wurtzite GaN (space group P6_3mc), Zn–Cd defect pair (Zn_Ga–Cd_Ga), ground-state configuration in each charge state
functional: DFT (r2SCAN)
remark: the pair may not be bound; not checked against measurements
relaxation volume ΔV_rel of the -2 charge state, Fermi energy at the valence band edge: 10.7 Å³
relaxation volume ΔV_rel of the -2 charge state, Fermi energy at the conduction band edge: -0.7 Å³
change in formation energy per unit tensile biaxial strain in the (001) plane for charge state -2 with the Fermi level at the valence band maximum: -152 meV/%
dE_f/dε for uniaxial stress ∥ [100] (ε > 0 in tension, q = -2, E_F = E_VBM, min. over orientations): -52 meV/%
upper limit over orientations of the formation energy vs. tensile strain slope, uniaxial stress along [100], charge -2, Fermi energy at the valence band edge: -49 meV/%